DFT results

Within dielectric-dependent range-separated hybrid r2SCAN, free-standing 2H-MoSe2 monolayer containing Re_Mo beside V_Se (remark: such values missed their lab check) is found to have a transition level above valence band (+1/0) of 0.76 eV, a transition level below conduction band (+1/0) of 1.68 eV, a transition level relative to the vacuum level (+1/0) of -5.23 eV, a transition level above valence band (0/-1) of 1.78 eV, a transition level below conduction band (0/-1) of 0.66 eV and a transition level relative to the vacuum level (0/-1) of -4.21 eV.
Within LC-ωPBE-D3(BJ)/SMD//B3LYP-D4 with no outer waters, the formation of [BiF4(H2O)]⁻ from [BiF3(H2O)2] and F⁻ in water with release of H2O (remark: the same calculation in ωB97M-V/SMD missed its lab check; the method's mean absolute error on like measurements is 8.8 log units) is found to have a log10 of the binding constant at 25 °C of 11.7.
The etch step (*N)SiF3 + HF(g) + H2O(g) → *NH + H2O(g) + SiF4(g) (HF breaking the last Si-N back bond, with H2O as the proton's relay; once the site has reacted with 2 HF; the site also has a dative bond to *NH2) on non-crystalline Si3N4 with surface concentrations [NH2] = 4.3 nm⁻² and [NH] = 4.3 nm⁻² (reacting Si initially bonded to three F (1.61, 1.61, 1.63 Å) and two N (1.72, 2.15 Å), breaking the 1.72 Å bond, cell area 1.16 nm²) was studied in r2SCAN+rVV10 (remark: this method missed its lab check on barriers; a higher saddle may lie on the way; its edge-sharing tetrahedra may be unusually reactive; one patch of a glass that a learned potential made; one site of one small amorphous model; the surface is metastable, as it has a lower form), where its activation barrier (from the adsorbed state) equals 1.35 eV, its transition-state energy (relative to the separated reactants) equals 0.18 eV, its reverse barrier (from the adsorbed products) equals 2.14 eV and its overall barrier (largest rise from any state to a later one, desorption included) equals 1.47 eV.
Within unimolecular rate theory on PBE0-D3(BJ), gaseous SiBr3Cl (at 10 Pa with 100 Pa N2 as the bath gas) (remark: the same calculation in ωB97M-V missed its lab check on main-group rates) is found to have a log10 of an upper bound on the total one-step unimolecular decomposition rate in s⁻¹ (100 °C) of -33.3, a log10 of an upper bound on the total one-step unimolecular decomposition rate in s⁻¹ (200 °C) of -23.0, a log10 of an upper bound on the total one-step unimolecular decomposition rate in s⁻¹ (300 °C) of -16.6 and a log10 of an upper bound on the total one-step unimolecular decomposition rate in s⁻¹ (400 °C) of -12.1.
Within DD-r2SCAN, a tungsten interstitial defect (W(i)) in wurtzite gallium(III) nitride (P63mc, no. 186) (spin state with total moment 0 μB for defect charge +4 and 1 μB for defect charge +3, metastable form of the defect at charge +3) (remark: such values missed their lab check) is found to have a relaxation energy (charge +4, from the geometry of charge +3) of 0.92 eV, a Huang Rhys factor (charge +4, from the geometry of charge +3) of 33, an effective phonon energy (charge +4, along the +4/+3 configuration coordinate) of 25 meV, a relaxation energy (charge +3, from the geometry of charge +4) of 0.98 eV, a Huang Rhys factor (charge +3, from the geometry of charge +4) of 34 and an effective phonon energy (charge +3, along the +4/+3 configuration coordinate) of 25 meV.
Within transition-state theory on rev-vdW-DF2//r2SCAN+rVV10 (no better than guessing on published processes), the initial uptake of HfCl4 after the inhibitor bis(dimethylamino)dimethylsilane (100 Pa; a layer with a one-molecule gap in each cell wherever it stays) on TiN(111) with a full O layer on the sites of the next N layer and one third of the O terminated by H, versus amorphous SiO2 (4.1 OH/nm²) (10 Pa precursor partial pressure) (remark: this method missed its lab check on sticking probabilities; first steps on ideal surfaces, not a film's selectivity; one patch of a glass that a learned potential made; the slab has a lower form; this approach missed its lab check on selectivity; uptake on SiO2 may be too high; uptake on oxidised TiN is rough) is found to have a log10 of the uptake rate on oxidised TiN over that on SiO2 (150 °C) of 2.3 and a log10 of the uptake rate on oxidised TiN over that on SiO2 (250 °C) of 2.8.
Within HSE06 + Boltzmann transport with a constant mean free path, Ti2TlC MAX phase (r2SCAN lattice parameters and atomic positions) (remark: not checked against measurements) is found to have a transverse orbital magnetoresistance Δρ/ρ (averaged over three axes, with field times mean free path at 100 T nm) of 1.0 %, a transverse orbital magnetoresistance Δρ/ρ (averaged over three axes, with field times mean free path at 1000 T nm) of 39 %, a longitudinal orbital magnetoresistance Δρ/ρ (averaged over three axes, with field times mean free path at 100 T nm) of 0.16 % and a longitudinal orbital magnetoresistance Δρ/ρ (averaged over three axes, with field times mean free path at 1000 T nm) of 3.6 %.
Within rev-vdW-DF2//r2SCAN+rVV10, SiH4 on a Ge(100)-(2×1) slab whose dimer atoms each carry one H (associative (non-dissociative) adsorption at 0.78 nm⁻²) (remark: not checked against measurements) is found to have an adsorption energy (negative if bound) of -0.20 eV.
An In atom (neighbours O at 2.06, 2.13, 2.15, 2.17 and 2.20 Å; nearest metal In at 3.19 Å; 2.5 Å from the defect) at interstitial H (charge +1; as a hydroxyl; nearest metals In at 2.5 Å, In at 2.7 Å, Zn at 2.8 Å, In at 2.9 Å and In at 3.0 Å) in a-In–Ga–Zn–O with cation ratio In:Ga:Zn = 5:1:3 was studied in r2SCAN (remark: not checked against measurements; a learned potential made the glass; without the cell's charged background, about 0.2 eV higher per unit of positive charge; with the core hole its sign may differ), where its initial-state In 1s binding-energy shift (relative to its element's mean in the defect-free film) equals 0.34 eV and its initial-state In 1s binding-energy shift (relative to the same atom without the defect) equals 0.18 eV.
Within PBEsol (partly with r2SCAN force constants) + T-matrix and Boltzmann transport, a hafnium atom occupying a beryllium lattice site (Hf(Be)) in wurtzite beryllia (P63mc, no. 186) (direction-averaged, defect charge +2, carrier-phonon scattering not included) (remark: the same calculation in r2SCAN missed its lab check on dopants that give free carriers; the defect's scattering is probably a little low; rough, as a distortion around the defect is nearly unstable) is found to have a lattice thermal conductivity at 300 K (1e17 defects/cm³) of 369 W/(m K), a lattice thermal conductivity at 300 K (1e18 defects/cm³) of 355 W/(m K), a lattice thermal conductivity at 300 K (1e19 defects/cm³) of 292 W/(m K), a lattice thermal conductivity at 300 K (1e20 defects/cm³) of 128 W/(m K) and a lattice thermal conductivity at 300 K (1e21 defects/cm³) of 25.4 W/(m K).
Within r2SCAN+rVV10, the reaction H* + H* → H2(g) (recombinative desorption) at an atom of a step's edge and a top atom bonded to it (C-H and Si-H) on stepped H-terminated 4H-SiC(0001) surface with bilayer-high steps (A = 2.62 nm² per surface cell) (remark: not checked against measurements) is found to have a reaction energy (to the separated products) of 3.03 eV, a reaction energy (to the adsorbed products, before desorption) of 2.92 eV and a desorption energy of the gaseous product of 0.12 eV.
wurtzite AlN with 16.7% Sc on the cation sublattice ((0001) thin film under 0% biaxial strain, one quasirandom Al40Sc8N48 supercell) was studied in PBEsol (remark: not checked against measurements), where its longitudinal sound speed along c at open circuit equals 9.53 km/s.
(001)-oriented polar orthorhombic Hf0.5Zr0.5O2 (space group Pca2_1) between short-circuited (110)-oriented tungsten electrodes (8 cation planes thick, ordered alloy, bcc W strained to fit the film, abrupt single-domain model, polarization counted from cubic fluorite, with 1/2 O removed for each outermost cation at its top interface, polarized toward the top interface) was studied in r2SCAN+rVV10 (remark: the same calculation in HSE06 missed its lab check), where its electron barrier (interface that the polarization points away from) equals 1.53 eV, its electron barrier (interface that the polarization points toward) equals 1.06 eV, its hole barrier (interface that the polarization points away from) equals 3.09 eV and its hole barrier (interface that the polarization points toward) equals 3.55 eV.
the Si–N bond-breaking reaction between H3PO4 and Si(NH2)2F-N(SiH3)2 (silicon nitride in the cluster approximation) under aqueous conditions (microsolvated by 3 extra waters, 1 mol/L etchant, associative route) was studied in PBE0-D3(BJ)/SMD//B3LYP-D4 (remark: this method missed its lab check), where its Gibbs energy of the reactant complex relative to the separated reactants (25 °C) equals 4.0 kJ/mol, its Gibbs energy of the first transition state relative to the separated reactants (Si-O forms, 25 °C) equals 21.5 kJ/mol, its Gibbs energy of the first intermediate relative to the separated reactants (adduct, 25 °C) equals -18.2 kJ/mol, its Gibbs energy of the second transition state relative to the separated reactants (2 H transfers, 25 °C) equals -8.1 kJ/mol, its Gibbs energy of the second intermediate relative to the separated reactants (adduct, 25 °C) equals -44.9 kJ/mol and its Gibbs energy of the third transition state relative to the separated reactants (Si-O forms, 25 °C) equals -35.9 kJ/mol.
the gas-phase dissociative electron attachment e⁻ + Hf(MeCp)(NMe2)2 → Hf(MeCp)(NMe2) + NMe2⁻ was studied in PBE0-D3(BJ)//ωB97X-D3(BJ) (remark: not checked against measurements; a ground state's spin is unsure), where its thermochemical threshold energy at 0 K equals 3.50 eV.
Within HSE06 at r2SCAN's lattice, interstitial N in bixbyite In2O3 (Ia-3) (charge +2, C1 symmetry) is found to have a mean distance from N to 2 O neighbours (for the defect's N) of 1.331 Å.
3C-SiC (F-43m) with Te on 3.12% of the Si sites (1.5×10²¹ cm⁻³) (periodic array of neutral dopants, at the undoped r2SCAN lattice, site symmetry -43m, no spin-orbit coupling) was studied in LAK on r2SCAN geometries (remark: not checked against measurements; another form is close in energy, and other methods may prefer it), where its band velocity relative to the undoped band's (corrected for the array's band folding, at the Fermi surface) equals 0.96, its spectral weight kept by the unfolded band (at the Fermi surface) equals 82 %, its share of the band on Te (at the Fermi surface) equals 19 % and its share of the band on the replaced atom before doping (at the Fermi surface) equals 2.3 %.
gaseous PtBr (name: platinum monobromide) was studied in binary-encounter-Bethe (BEB) theory on Hartree-Fock orbitals with an ωB97M-V threshold (remark: not checked against measurements; its ionization threshold is unsure; Hartree-Fock's electronic state may differ from DFT's), where its total electron-impact ionization cross section at 10 eV equals 0.226 Å², its total electron-impact ionization cross section at 12 eV equals 1.07 Å², its total electron-impact ionization cross section at 15 eV equals 2.85 Å², its total electron-impact ionization cross section at 20 eV equals 5.47 Å², its total electron-impact ionization cross section at 30 eV equals 8.49 Å² and its total electron-impact ionization cross section at 50 eV equals 10.6 Å².
thermal ALD Rh on Rh(111), pulse sequence [RhCl(PF3)2]2 → HI → H2 (doses: 10 Pa for 2 s then 100 Pa for 10 s then 100 Pa for 10 s, with 5 s purges) was studied in a mean-field microkinetic model on r2SCAN+rVV10//rev-vdW-DF2 (worse than guessing on published processes) (remark: this model missed its lab check; the slab's lower magnetic state isn't used), where its lowest temperature of the ALD window (scanned from 50 to 400 °C) equals 75 °C and its highest temperature of the ALD window (scanned from 50 to 400 °C) equals 400 °C.
Within rev-vdW-DF2, the reaction RuCp2* → Ru(Cp)* + (Cp)* on Ru/Si-terminated CsCl-type RuSi(110) (remark: this method missed its lab check; the saddle is mainly another motion than the bond's breaking) is found to have an activation barrier from the adsorbed reactant of 2.16 eV and an energy of the transition state relative to the gas-phase reactant of 1.56 eV.
Within transition-state theory on optB88-vdW//r2SCAN+rVV10, tetrakis(dimethylamido)zirconium adsorbed on a full inhibitor layer of acetic acid (bound by AcOH → C2H3O2* + ½ H2; 5.6 per nm²) on pristine TiN(100) (A = 1.78 nm² per cell) (remark: not checked against measurements; its electronic state is in doubt; with estimated vibrations) is found to have a log10 of the rate constant of molecular desorption in s⁻¹ (150 °C) of 12.2.
an O atom in an interstitial site of the asymmetric 22° (10 -9 -1 7)/(5 -11 6 7) GB in hcp Ru (136 sites prescreened with a machine-learned potential, this one at rank 40 from the most stable, 0.84 solute atoms per square nanometre) was studied in r2SCAN + Landauer transport (remark: this method missed its lab check on pure metals' clean boundaries), where its specific resistance added to the clean boundary's equals 0.026 fΩ m², its specific resistance equals 0.688 fΩ m², its mean electron reflection probability (incident from the (10 -9 -1 7) grain) equals 51.7 %, its mean electron reflection probability (incident from the (5 -11 6 7) grain) equals 52.8 % and its Landauer conductance per area equals 0.7590 ×10¹⁵ S/m².
Within B2GP-PLYP-D3(BJ)//ωB97X-D3(BJ), the gas-phase dissociative ionization e⁻ + ScCl2(NHMe) → ScCl2 + NHMe⁺ (rearranged) + 2 e⁻ (remark: not checked against measurements) is found to have a thermochemical threshold energy at 0 K of 10.25 eV.
polar orthorhombic (Pca21) HfO2 with Sn on 6.25% of the cation sites and uncompensated vacancies on 1.56% of the O sites (stress-free, one quasi-random Hf30Sn2O63 cell, single domain, axis 1 the long one and 3 along the polarization as counted from fluorite) was studied in LDA (remark: not checked against measurements), where its elastic constant C44 equals 91 GPa, its elastic constant C55 equals 93 GPa and its elastic constant C66 equals 130 GPa.
Al on Si's site next to interstitial H in diamond cubic Si (Fd-3m) (charge 0, Cs symmetry, local vibrational mode: the 2nd highest of 2) was studied in r2SCAN (remark: less sure, as it changed much in a smaller cell), where its share of the mode's kinetic energy (on the defect's H) equals 0.82, its share of the mode's kinetic energy (on a Si 1.51 Å from the defect's H) equals 0.10, its share of the mode's kinetic energy (on the defect's Al) equals 0.07 and its angle of the motion from a ⟨111⟩ direction (for the defect's H) equals 25 degrees.
gaseous ZrCpCl2⁻ (triplet, anion of: dichloro(cyclopentadienyl)zirconium) was studied in ωB97M-V//ωB97X-D3(BJ) (remark: a ground state's spin is unsure), where its electronic energy of the singlet relative to the triplet equals 0.08 eV.
The reaction O-H* + AlHMe2 → O-AlMe2* + H2 (AlHMe2 = hydridodimethylaluminium) on methylated a-SiO2 representing SiOCH, with surface densities of 2.8 nm⁻² for Si-CH3 and 1.4 nm⁻² for OH (in-plane cell area 1.45 nm², pressure of the gas 10 Pa) was studied in transition-state theory on HSE06-D3(BJ)//r2SCAN+rVV10 (remark: r2SCAN+rVV10 missed its lab check on sticking probabilities; one patch of a glass that a learned potential made; the slab may have a lower form), where its log10 of the net rate per site in s⁻¹, ignoring competing reactions (150 °C) equals 4.5, its log10 of the net rate per site in s⁻¹, ignoring competing reactions (250 °C) equals 4.5, its log10 of the net rate per site in s⁻¹, ignoring competing reactions (350 °C) equals 4.4 and its log10 of the net rate per site in s⁻¹, ignoring competing reactions (450 °C) equals 4.2.
a neutral W atom interacting with a neutral Os atom in vacuum (ΔE = E_pair − ΣE_atom, lowest electronic state identified) was studied in scalar-relativistic PBE0 (remark: not checked against measurements; lacks spin-orbit coupling, which matters here), where its interaction energy (1.1 Å apart) equals 164.1 eV, its interaction energy (1.2 Å apart) equals 97.45 eV, its interaction energy (1.3 Å apart) equals 56.72 eV, its interaction energy (1.4 Å apart) equals 31.46 eV, its interaction energy (1.5 Å apart) equals 16.08 eV and its interaction energy (1.6 Å apart) equals 6.843 eV.
Within G0W0@r2SCAN + r2SCAN relaxation energies, interstitial O in α-AlF3 (R-3c) (remark: a lower state may be missing; the guest may have taken a host atom's site; the host's gap may be too narrow; not converged with the cell's size; not checked against measurements) is found to have a transition level above valence band (-1/-2) of 8.97 eV.
Within scalar-relativistic MP2, an isolated pair of neutral P and Nb atoms (lowest electronic state found, head-on collision, by centre-of-mass energy) (remark: not checked against measurements) is found to have a distance of closest approach (at 1 eV) of 1.665 Å, a distance of closest approach (at 3 eV) of 1.612 Å, a distance of closest approach (at 10 eV) of 1.480 Å, a distance of closest approach (at 100 eV) of 1.020 Å, a distance of closest approach (at 300 eV) of 0.771 Å and a distance of closest approach (at 1000 eV) of 0.526 Å.
Within RPBE//rev-vdW-DF2, cyclo-C(CHCH3)CHCHCHCH adsorbed on Ir(211) (remark: the same calculation in rev-vdW-DF2 missed its lab check) is found to have an adsorption energy (negative if bound) of -2.12 eV and a formation energy (against CH4(g) and H2(g)) of 6.91 eV.
Within r2SCAN, Hf-doped wurtzite AlN with Hf on 6.25% of cation sites and charge-compensating vacancies on 2.08% of cation sites ((0001) thin film under -3% biaxial strain, one quasirandom Al44Hf3N48 supercell) (remark: not checked against measurements) is found to have a longitudinal sound speed along c at open circuit of 10.27 km/s.